trigonal CaSnIrO6 (calcium tin iridium oxide) in P-31c / r²SCAN + spin-orbit coupling / m_orb(Ir) for M ∥ [0.31 0 1] -0.027 Bohr magnetons / m_orb(O) for M ∥ [0.31 0 1] 0.011 Bohr magnetons / μ_orb of Ir (spins ∥ [120]) -0.006 Bohr magnetons / μ_orb of O (spins ∥ [120]) 0.011 Bohr magnetons
hexagonal TaCoAl intermetallic in P-62m / DFT (r2SCAN) / spin-wave exchange stiffness D 474 meV Å² / exchange stiffness A 4.5 pJ/m